* alpha-PbCl2-type manganese(II) fluoride, (001) face, 3.4 Å film: HSEsol (remark: not the ground state; doubtful: it includes the strain energy of another functional's geometry) surface energy 0.11 J m⁻²
* KGeO6I (space group P312), (11-20) face, 7.6 Å film: TM (remark: doubtful: it includes the strain energy of another functional's geometry) surface energy 1.04 J m⁻²
* Li3Tl2Br5 (space group C2/m), (010) face, 6.3 Å film: PET-OMat-S (machine-learned potential) surface energy 0.16 J m⁻²
* Sr2PdAuIn4 (space group Amm2), (010) face, 4.6 Å film: DFT-r2SCAN surface energy 0.85 J m⁻²
* La4GeP2 (space group Cmcm), (110) surface, 8.1 Å film: r²SCAN+SOC (remark: doubtful: it includes the strain energy of another functional's geometry) surface energy 1.04 J m⁻²
* WSb2S (space group C2/m), (110) face, 15.6 Å film: N12 (remark: doubtful: it includes the strain energy of another functional's geometry) surface energy 0.88 J m⁻²
* SrPtGa3 (space group Cmcm), (100) face, 12.6 Å film: MACE-MPA-0 (machine-learned potential) surface energy 0.93 J m⁻²
* SrRh2As2 (space group P2_1/c), (110) face, 7.8 Å film: PET-OMAD-S (machine-learned potential) surface energy 0.79 J m⁻²